First-principles data

1. a Si dangling bond (backed by three O) near the interface of SiO2 on Si(001) (model 4), 3.3 Å into the amorphous SiO2 from interface 1, total charge 0, reaction: Si• + H2 → Si-H + H: RPBE (remark: one path at one site in one model; the same calculation in HSE06 missed its lab check) activation barrier in the forward direction 0.62 eV
2. Si dangling bond (three Si back bonds) near the interface of HfO2/SiO2/Si(001), 0.6 Å into the Si from interface 4, the lower (001) face of Si against SiO2, total charge 0, reaction: Si• + H2 → Si-H + H: r²SCAN (remark: one path at one site in one model; the released atom ends up bonded, not free; an end point may not be fully relaxed; more than one step, with one saddle converged; the same calculation in HSE06 missed its lab check) activation barrier in the forward direction 1.00 eV
3. threefold-coordinated Si with two C and one N neighbours and an unpaired dangling bond, near the nitrided SiO2/4H-SiC(11-20) interface, 0.6 Å into the 4H-SiC from interface 1, total charge 0, reaction: Si-H + NH3 → Si-NH2 + H2: RPBE (remark: one path at one site in one model; not checked against measurements) activation barrier in the forward direction 3.20 eV, reverse activation energy 3.93 eV, reaction energy ΔEr (EFS − EIS) -0.73 eV
4. O vacancy near the amorphous SiO2/amorphous InGaZnO4 interface, 2.2 Å into the amorphous InGaZnO4 from interface 1, total charge 0, reaction: the O vacancy + H2 → 2 H on its cations: HSE (remark: one path at one site in one model; may include a change elsewhere in the stack; not checked against measurements) activation barrier in the forward direction 0.71 eV, reverse activation energy 0.76 eV, reaction energy ΔEr (EFS − EIS) -0.06 eV